Calculated properties

r²SCAN+rVV10 predicts that SnBiSb (space group P3m1, trigonal) has a states at Fermi level with spin-orbit coupling of 0.53 per eV per atom.

r2SCAN meta-GGA gives Y2Ir5AlB2 (space group P4/mbm, tetragonal) a mean Bader charge (Y) of 1.73 e, a mean Bader charge (Ir) of -1.10 e, a mean Bader charge (Al) of 2.04 e and a mean Bader charge (B) of 0.01 e.

r²SCAN+rVV10 predicts that Ba3TiBi3 (space group Cmce, orthorhombic) has an electrons per atom (filled shells, Ba 5p) of 6.0, a band centre from the Fermi level (filled shells, Ba 5p) of -14.42 eV, an electrons per atom (filled shells, Ti 3d) of 2.8, a band centre from the Fermi level (filled shells, Ti 3d) of -1.83 eV, an electrons per atom (filled shells, Bi 6s) of 1.8 and a band centre from the Fermi level (filled shells, Bi 6s) of -10.68 eV.

r²SCAN+rVV10 predicts that Y4IrTeSe2 (space group P2/m, monoclinic) has a field gradient Vzz (Te) of 4.41 ×10²¹ V/m² and a field gradient's asymmetry (Te) of 0.63.

r²SCAN+rVV10 gives Sn2AsSe (space group R-3m) an absorption of a small sphere in water (400 to 700 nm) of 8.2 μm²/μm³ and an absorption of a small sphere in water (700 to 1350 nm) of 4.8 μm²/μm³.

r²SCAN+rVV10 gives Cs2ThCl6 (space group P-3m1, trigonal) a calculated least direct gap with spin-orbit coupling of 5.17 eV.

r²SCAN+rVV10 predicts that C24H16Mo3N4O9 (space group C2, monoclinic) has an electrons per atom (filled shells, C 2p) of 2.8, a band centre from the valence band top (filled shells, C 2p) of -4.80 eV, an electrons per atom (filled shells, O 2p) of 4.7 and a band centre from the valence band top (filled shells, O 2p) of -2.57 eV.

r2SCAN meta-GGA predicts that Hf3Ni2Pd2As4 (space group Pm) has an elastic constant (C11) of 197 GPa, an elastic constant (C12) of 104 GPa, an elastic constant (C13) of 94.2 GPa, an elastic constant (C22) of 218 GPa, an elastic constant (C23) of 113 GPa and an elastic constant (C33) of 250 GPa.

r2SCAN meta-GGA predicts that BaCa3(CO3)4 (space group R32, rhombohedral) has an energy above hull of 21 meV/atom, a cohesive energy of 6.06 eV/atom and a density of 3.06 g/cm³.

r2SCAN meta-GGA predicts that Y5Ag2Ga2 (space group Cmce, orthorhombic) has an absorption of a small sphere in water (400 to 700 nm) of 25 μm²/μm³ and an absorption of a small sphere in water (700 to 1350 nm) of 6.0 μm²/μm³.

r²SCAN+rVV10 predicts that Ca2ScHfBi4 (space group P2/m) has a states at the Fermi level of 0.25 per eV per atom.

r2SCAN meta-GGA gives BaPdZn2 (space group Cmcm, orthorhombic) a resistivity times mean free path along worst axis of 32.1 ×10⁻¹⁶ Ω m².

r2SCAN meta-GGA gives CrFeAl2 (space group Fm-3m, cubic) a bulk modulus of 127 GPa.

r2SCAN meta-GGA predicts that D022 HfAl3 has an absorption of a small sphere in water (400 to 700 nm) of 7.2 μm²/μm³ and an absorption of a small sphere in water (700 to 1350 nm) of 5.8 μm²/μm³.

r2SCAN meta-GGA predicts that FePd15Sn4 (space group P4/mmm, tetragonal) has a mean Bader basin volume (Fe) of 11.0 Å³, a mean Bader basin volume (Pd) of 16.1 Å³ and a mean Bader basin volume (Sn) of 15.5 Å³.

r2SCAN meta-GGA gives HfCo2SiB (space group I4mm, tetragonal) a volume of 11.5 Å³ per atom.

r²SCAN+U gives Ba2MgFe2B2P4O18 (space group P1) an elastic constant (C11) of 126 GPa, an elastic constant (C12) of 70.4 GPa, an elastic constant (C13) of 70.2 GPa, an elastic constant (C22) of 182 GPa, an elastic constant (C23) of 70.8 GPa and an elastic constant (C33) of 152 GPa.

r²SCAN+rVV10 predicts that Tl3AgU2Te6 (space group C2/m, monoclinic) has a field gradient Vzz (Ag) of -1.17 ×10²¹ V/m² and a field gradient's asymmetry (Ag) of 0.85.

r²SCAN+U gives Cu3B7O13Br (space group F-43c) a calculated least direct gap of 1.69 eV.

r²SCAN+rVV10 predicts that C22H14Cl2F4N6O2Zn (space group C2, monoclinic) has a mean electron effective mass of 6.90 electron masses.

r²SCAN+rVV10 predicts that Na2HfSnTe4 (space group P2/m) has a plasma frequency of 0.34 eV, a rms Fermi velocity of 2.07 ×10⁵ m/s, a resistivity times mean free path of 956 ×10⁻¹⁶ Ω m², a lowest plasma frequency of 0.15 eV, a highest plasma frequency of 0.42 eV and a resistivity times mean free path along best axis of 614 ×10⁻¹⁶ Ω m².

r2SCAN meta-GGA predicts that CeAm4N5 (space group R-3m) has a sizes of spin moments (with spin-orbit coupling, Am) of 5.42 μB.

r2SCAN meta-GGA gives Ni3Sb (space group Pm-3m, cubic) a colour CIELAB (L*) of 80, a colour CIELAB (a*) of 1, a colour CIELAB (b*) of 12 and a colour CIELAB (C*) of 12.

r²SCAN+SOC predicts that LiAuF5 (space group P-1, triclinic) has a valence spin splitting of 0.00 meV, a valence spin splitting coefficient α of 0.00 eV Å, a conduction spin splitting of 0.00 meV and a conduction spin splitting coefficient α of 0.00 eV Å.